{"formula": "zinc-blende Si₀.₅Ge₀.₅", "case": "Mn incorporated on the Si sublattice (Mn(Si)), an ordered alloy, charge +1, spin 1, about Td symmetry, nucleus: Ge with 3 Si at 2.39 Å and 1 Mn at 2.51 Å, 2.51 Å from the atom with the most spin, mean of 4 alike", "xc": "r2SCAN on HSE06 geometries", "remark": "may be spin-contaminated; the isotropic part lacks core polarization", "isotropic ⁷³Ge hyperfine constant [MHz]": 15.4, "b(⁷³Ge) (hyperfine tensor with A∥ = a + 2b) [MHz]": 5.03}